First-principles data

When Bi(As) in copper cobalt arsenide (CuCoAs) (P4/nmm, No. 129) (substitution level 1/8) is calculated with DFT-HSE06 (remark: doubtful: it includes the strain energy of another functional's geometry), the substitution energy is 1.09 eV. We ran AM05 on Pd substituting for In in CdIn2O4 (I41/amd) (1 in 8) (remark: doubtful: it includes the strain energy of another functional's geometry) and found that its substitution energy is 3.44 eV. We ran AM05 on Zn(Si) in vanadium disilicide (P3212, No. 153) (substitution level 1/18) (remark: doubtful: it includes the strain energy of another functional's geometry) and found that its substitution energy is 1.26 eV. We ran r²SCAN+rVV10 on V substituting for Cd (next to 4 Te) in Mg2Cd2SeTe3 (R3m) (1 in 8) (remark: doubtful: it includes the strain energy of another functional's geometry) and found that its substitution energy is 1.04 eV. We ran DFT-r2SCAN on Al(Ge) (next to 3 Cu and 6 Sc) in scandium copper germanide (ScCuGe) (P31m, No. 157) (substitution level 1/9) and found that its substitution energy is 1.36 eV. When Ga(Al) (next to 3 Al, 8 Ru and 3 Ti) in intermetallic Ti2Ru4PtAl3 (Cm, No. 8) (substitution level 1/9) is calculated with DFT-PBEsol (remark: doubtful: it relaxed to a cell whose proportions differ from the given one's by over 8%), the substitution energy is 0.57 eV. We ran AM05 on Sb substituting for P (site 1 of 3) in AlB4P3As2 (R3m) (1 in 12) (remark: doubtful: it includes the strain energy of another functional's geometry) and found that its substitution energy is 1.62 eV. When P(S) (site 2 of 2) in Sc6Se2S3 (C2/m, No. 12) (substitution level 1/9) is calculated with DFT-HSE06, the substitution energy is 0.29 eV. We ran DFT-r2SCAN on Cu substituting for Ti in Ti3Sn (Pm-3m) (1 in 24) and found that its substitution energy is 0.46 eV. When Li(Mg) (next to 8 Mg and 6 Zn) in intermetallic Mg4Zn3 (R-3, No. 148) (substitution level 1/16) is calculated with DFT (LDA) (remark: doubtful: it includes the strain energy of another functional's geometry), the substitution energy is -0.49 eV. When Pb substituting for Sn (site 1 of 2) in Mg3Sn2ZnO6 (Pm) (1 in 4) is calculated with HSE06+D3(BJ), the substitution energy is 0.21 eV. When Ge(Ga) (site 3 of 3) in gallium aluminum arsenide (Ga5Al2As7) (Imm2, No. 44) (substitution level 1/10) is calculated with DFT-PBEsol (remark: doubtful), the substitution energy is 1.25 eV. We ran BEEF-vdW on Ti substituting for Ca in Ca2Al2O5 (Ima2) (1 in 8) (remark: doubtful: it includes the strain energy of another functional's geometry) and found that its substitution energy is 2.94 eV. We ran DFT (LDA) on Br substituting for Se (site 3 of 5) in TiSn4S5Se5 (P3m1) (1 in 15) (remark: doubtful: it includes the strain energy of another functional's geometry) and found that its substitution energy is -0.61 eV. When Sb substituting for Mg in Ba2MgH6 (Fm-3m) (1 in 8) is calculated with DFT-r2SCAN, the substitution energy is 4.88 eV. We ran DFT-r2SCAN on Ti(W) in intermetallic NbWMn4 (F-43m, No. 216) (substitution level 1/4) (remark: doubtful) and found that its substitution energy is -0.95 eV. We ran PET-OMAD-S (machine-learned potential) on Li(Pb) in lead dioxide (Pnma, No. 62) (substitution level 1/8) and found that its substitution energy is 3.48 eV. When O(F) (next to 1 Zn) in francium zinc fluoride (Fr2ZnF4) (I4/mmm, No. 139) (substitution level 1/20) is calculated with DFT-HSE06 (remark: doubtful: it includes the strain energy of another functional's geometry), the substitution energy is 3.91 eV. We ran AM05 on Al(Si) in magnesium silicide (Mg3Si2) (P4/mbm, No. 127) (substitution level 1/16) (remark: doubtful: it includes the strain energy of another functional's geometry) and found that its substitution energy is 0.51 eV. We ran r²SCAN+D3(BJ) on Cd(Al) (site 2 of 7) in Al7P3As4 (R3m, No. 160) (substitution level 1/21) (remark: doubtful) and found that its substitution energy is 1.95 eV. We ran PET-MAD-S 1.6+D3(BJ) (machine-learned potential) on P(Se) (site 5 of 5) in HfPt2SSe5 (P3m1, No. 156) (substitution level 1/20) and found that its substitution energy is 1.76 eV. When N(P) in cadmium silicon phosphide (I-42d, No. 122) (substitution level 1/16) is calculated with DFT-r2SCAN, the substitution energy is 0.10 eV. We ran DFT-HSE06 on Ba substituting for Ca in Ca2PtNi3 (R-3m) (1 in 8) (remark: doubtful: it includes the strain energy of another functional's geometry) and found that its substitution energy is 0.93 eV. When Se substituting for Te in La4SbAs2Te (P2/m) (1 in 4) is calculated with SCAN+rVV10 (remark: doubtful: it includes the strain energy of another functional's geometry), the substitution energy is -0.80 eV.